Computed values

Crystal  System  Method  Remark  Quantum zero-point correction to the diffusion activation energy [eV]
an extra Br atom in amorphous Ru50Ta50  mean over cells  r²SCAN  not checked against measurements; a site's energy may be too low, if the glass itself settled; a most stable site has a host atom moved to another place, and a lower one may have been missed; the chain of hops may not join up in DFT; a learned potential made the glass  0.00